{"formula": "BeMg3Te4", "sg": "I-42m", "xc": "MS-B86bl", "calculated band-gap energy [eV]": 2.89}
{"formula": "MgCdZnSe3", "sg": "P1", "xc": "HSE", "calculated band-gap energy [eV]": 2.51}
{"formula": "In2Al4Se3S3", "sg": "Cm", "xc": "HSE06+D3(BJ)", "calculated band-gap energy [eV]": 2.09}
{"formula": "C49 TiSi2", "sg": "Cmcm", "case": "biaxial ε∥ = -1%, (100) plane", "experiment": "unstrained TiSi2 (C49, Cmcm): band gap 0 eV (metallic, no gap)", "xc": "HSE", "calculated band-gap energy [eV]": 0.00}